Task: estimate the r²SCAN+rVV10 result for the etch step (*O)SiF3 + HCl(g) → *OH + SiClF3(g) (HCl breaking the last Si-O back bond; once the site has reacted with 2 HF) on α-cristobalite SiO2(101) with 4.9 NH2 per nm² (A_cell = 1.63 nm²) (remark: not checked against measurements; a proton is already shared or passed in the adsorbed state; the surface is metastable, as it has a lower form).
Answer: adsorption energy E_ads before reaction (negative = exothermic) -0.94 eV